Simulation summary

Task: estimate the r2SCAN meta-GGA result for Cu2SiO3 [Cmc21] (remark: doubtful).
Answer: volume 12.9 Å³ per atom

Task: estimate the PET-OMAD-S (machine-learned potential) result for CsRbV2N4 [F-43m] (+2% uniaxial strain along [110]).
Answer: volume 17.7 Å³ per atom